With DFT (r2SCAN), we obtain for AgAuP3 (C2/m) an energy separation between the two highest valence bands of 0.66 eV. With r2SCAN+rVV10, we obtain for CaAc2InN (P4/mmm) an EFG tensor eigenvalue Vzz for In of -0.31 ×10²¹ V/m², a quadrupole asymmetry parameter for indium of 0.00, an In quadrupolar coupling constant CQ (absolute value) of 5.75 MHz, a highest-frequency In NQR line of 0.958 MHz, an EFG tensor eigenvalue Vzz for N of 1.99 ×10²¹ V/m² and a quadrupole asymmetry parameter for nitrogen of 0.00. Calculations on TiSnTe6 (C2/m) with r2SCAN+rVV10 yield a B0 of 24 GPa. Calculations on MgGa2TeO6 (C2/c) with DFT (r2SCAN) yield an electron DOS effective mass of 1.6 m0, an effective density of states in the conduction band at 300 K of 5.3e+19 cm^-3, a spacing of the two lowest CBs of 1.07 eV, a hole effective mass of 4.2 m0, an effective hole mass for density of states calculations of 9.4 m0 and a valence-band effective DOS at 300 K of 7.3e+20 cm^-3. With DFT (r2SCAN), we obtain for TlCd2InF8 (P2/m) a nearest-neighbour bond length d(In–F) of 2.07 Å, a nearest-neighbour bond length d(Cd–F) of 2.21 Å and a nearest-neighbour bond length d(Tl–F) of 2.55 Å. Calculations on RaLu2F8 (C2/m) with DFT (r2SCAN) yield a formation energy of -4.35 eV atom⁻¹. Calculations on In7Sn3Bi2 (P2/m) with DFT (r2SCAN) yield an In 5s PDOS at EF (states/eV/In atom) of 0.11, an In 5p PDOS at EF (states/eV/In atom) of 0.30, a Sn 5s PDOS at EF (states/eV/Sn atom) of 0.076, a Sn 5p PDOS at EF (states/eV/Sn atom) of 0.36, a Bi 6s PDOS at EF (states/eV/Bi atom) of 0.030 and a Bi 6p PDOS at EF (states/eV/Bi atom) of 0.53. Calculations on TbPd2Ge (Pnma) with DFT (r2SCAN) (remark: metallic, and in good metals electrons carry most of the heat) yield a Pugh's ratio B/G of 2.84, a longitudinal speed of sound of 4.31 km s⁻¹, a S-wave velocity VS of 2.11 km s⁻¹, an average elastic wave velocity vm of 2.37 km s⁻¹, a Debye temperature TD of 268 K and a κL,min of 0.69 W m-1 K-1. Calculations on La3Sb2S (Immm) with r2SCAN+rVV10 yield a cell volume per atom of 31.6 Å³/atom. Calculations on Pd8InP2 (C2/m) with DFT (r2SCAN) yield a R(450 nm) of 50 %, a R(550 nm) of 54 %, a R(633 nm) of 56 % and a R(650 nm) of 57 %. Calculations on NiCuAl2 (Fm-3m) with DFT (r2SCAN) yield an average Bader charge of Ni of -2.02 e, an average Bader charge of Cu of -1.40 e and an average Bader charge of Al of 1.71 e. With r2SCAN shifted to the HSE06 gap, we obtain for calcium metastannate (CaSnO3) (R-3c) a long-wavelength limit of the optical refractive index n∞ of 1.91, an electronic contribution to the dielectric constant of 3.64, a refractive index at 589 nm of 1.94, a zero-frequency electronic birefringence Δn(0) of 0.040, a 589 nm birefringence of 0.039 and a νd of 36. Calculations on BaTiS4 (C2/c) with r2SCAN + spin-orbit coupling yield a valence-band spin splitting of 0.00 meV, a valence-band spin-splitting constant of 0.00 eV Å, a spin splitting of the conduction band of 0.00 meV and a coefficient α of the linear-in-k spin splitting in the conduction band of 0.00 eV Å. Calculations on La2Ir5Zn5 (Pmmm) with DFT (r2SCAN) yield a ⟨V_Bader⟩(La) of 20.4 Å³, a ⟨V_Bader⟩(Ir) of 21.0 Å³ and a ⟨V_Bader⟩(Zn) of 12.4 Å³. With DFT (r2SCAN), we obtain for BaAgAu4In2 (R-3m) (remark: metallic, and in good metals electrons carry most of the heat) a Pugh's ratio B/G of 5.51, a longitudinal speed of sound of 2.70 km s⁻¹, a S-wave velocity VS of 1.03 km s⁻¹, an average elastic wave velocity vm of 1.17 km s⁻¹, a Debye temperature TD of 122 K and a κL,min of 0.33 W m-1 K-1. With r2SCAN+U, we obtain for Ba3Fe2TcO9 (P-3m1) a ⟨V_Bader⟩(Ba) of 20.7 Å³, a ⟨V_Bader⟩(Fe) of 7.8 Å³, a ⟨V_Bader⟩(Tc) of 8.8 Å³ and a ⟨V_Bader⟩(O) of 12.2 Å³.